* HfTiCr3As5 in No. 160: r2SCAN meta-GGA largest atomic moment 2.96 μB, magnetisation 0.00 T, size of the spin polarisation at Fermi level 0.00 %, lead of parallel spins over the best other order -18 meV per magnetic atom
* Sc5Co8Sn3 in No. 221, double counting: fixed, bands: pbesol, kelvin: 600: PBEsol+DMFT at 600 K with a fixed double counting magnetic ions' share of the states at the poorer edge of the gap by DMFT, taken as 0 if there is no gap or a wide band sets it 0.00 %
* Cu2TaAl in No. 8: r2SCAN meta-GGA density 10.07 g/cm³, energy above competing phases 86 meV/atom, cohesive energy 5.00 eV/atom, states at Fermi level 0.51 per eV per atom
* CrSn3P4 in No. 4: r2SCAN+rVV10 (remark: the magnetic order is undecided) net magnetic moment 0.3 μB per atom